amorphous SiO$_{2}$ with 4.1 Si-CH$_{3}$ per nm², one impact of a neutral 25 eV Kr atom, incident along the normal, aimed at a point 0.1 Å from the highest Si atom, on a line that passes 1.28 Å from H 1.7 Å above the top and 1.40 Å from C 0.8 Å above the top, slab at 0 K by r²SCAN molecular dynamics (remark: not checked against measurements; the total energy wasn't well conserved; one trajectory, not a mean; a learned potential made the glass) → kinetic energy of the reflected Kr 1.39 eV, share of its energy that the reflected Kr keeps 5.6 %